Simulation summary

Compound & Symmetry & Case & Method & Remark & net spin within the atom's Voronoi cell [electrons] \\
\hline
diamond cubic Si & Fd-3m & interstitial Ta, charge +2, spin 3/2, about Td symmetry, nucleus: Si with 4 Si at 2.35 to 2.36 Å, 6.1 Å from the atom with the most spin, mean of 24 alike & DD-PBE0 on HSE06 geometries & sensitive to the k-mesh & 0.009 \\
β-SiC & - & defect pair of a vacant carbon site and a vacant carbon site (VC–VC), 3C polytype, charge +1, spin 1/2, about Cs symmetry, nucleus: Si with 4 C at 1.88 to 1.89 Å, 3.05 Å from the atom with the most spin, mean of 2 alike & DD-PBE0 on HSE06 geometries & - & 0.014 \\
monoclinic HfO$_{2}$ & - & boron interstitial defect (B$_\text{i}$), charge +2, spin 1/2, about C1 symmetry, nucleus: Hf with 7 O at 2.05 to 2.27 Å, 2.91 Å from the atom with the most spin & PBEsol on HSE06 geometries & this charge is never the stable one & 0.102 \\